Simulation summary

hexagonal C2SnV3 (P63/mmc) was studied in r²SCAN, where its logarithmic volume derivative of the magnetic moment equals 3.16 and its hydrostatic bulk modulus equals 189 GPa.
tetragonal BaMg2Tl2 (I4/mmm) was studied in r²SCAN, where its real part ε1 of the complex permittivity for 633 nm light equals -8.9 and its imaginary part of the relative permittivity at 633 nm equals 18.
Within r²SCAN, tetragonal GaSi2Y5 (I4/mcm) is found to have a distance between nearest silicon atoms of 2.71 angstrom, a minimum yttrium–silicon bond distance d_min of 2.94 angstrom and a minimum yttrium–gallium bond distance d_min of 3.19 angstrom.
Within r²SCAN+U, trigonal BaO6PuTi (P-31c) is found to have a Ba-site Vzz of -8.26 ×10²¹ V/m², a (Vxx − Vyy)/Vzz at the Ba site of 0.00, an abs(CQ) for Ba of 47.1 MHz, a maximum barium nuclear quadrupole resonance (NQR) frequency of 23.6 MHz, a Ti-site Vzz of -0.28 ×10²¹ V/m² and a (Vxx − Vyy)/Vzz at the Ti site of 0.00.